Calculated properties

cubic BN (F-43m) with Zn on 1.56% of the B sites (1.3×10²¹ cm⁻³), periodic array of neutral dopants, at the undoped r2SCAN lattice, site symmetry -43m by DFT-r2SCAN (remark: not checked against measurements) -> mean radius R1 of the first coordination shell of Zn 1.808 Å, Zn off-centering distance 0.00 Å, magnetic moment per dopant atom 0.98 μB, mean radius R1 of the replaced atom's first coordination shell in the dopant-free host 1.563 Å
Zn-doped 3C-SiC (F-43m) with 6.25% of the C sites substituted (3.0×10²¹ cm⁻³), neutral dopants in a periodic supercell, lattice constants fixed at the undoped r2SCAN values, -43m site symmetry by DFT-r2SCAN (remark: not checked against measurements) -> mean radius R1 of the first coordination shell of Zn 2.154 Å, Zn off-centering distance 0.00 Å, magnetic moment per dopant atom 2 μB, mean radius R1 of the replaced atom's first coordination shell in the dopant-free host 1.887 Å